r²SCAN predicts that Au1 Ca1 Ga1 Zn2 [I4mm] (remark: doubtful: two programs disagree under PBEsol) has a unit-cell parameter c of 11.12 angstrom.
HSE06 predicts that Mg2CdZn2Se5 [I-4m2] (+1.2% uniaxial strain along [100]) has a unit-cell parameter c of 29.32 angstrom, a density of 4.455 g/cc, a ⟨dNN⟩ of 2.536 angstrom, a d_min(Mg–first shell) of 2.560 angstrom, a maximum first-shell bond length around magnesium of 2.571 angstrom and a mean transverse strain ε_trans of -0.381 %.
r²SCAN gives Ga2F3 [C2/m] (remark: doubtful: two programs disagree under PBEsol) a unit-cell parameter c of 5.230 angstrom, a conventional unit cell angle β of 106.0 degrees and an average distance from the Ga site to its 5 nearest neighbors of 2.262 angstrom.
r²SCAN gives MoMn2Al5 [I4/mmm] (-1.5% uniaxial strain along [100]) a unit-cell parameter c of 15.56 angstrom, a density of 5.024 g/cc, a ⟨dNN⟩ of 2.626 angstrom, a d_min(Al–first shell) of 2.603 angstrom, a maximum first-shell bond length around aluminum of 2.841 angstrom and a mean transverse strain ε_trans of 0.528 %.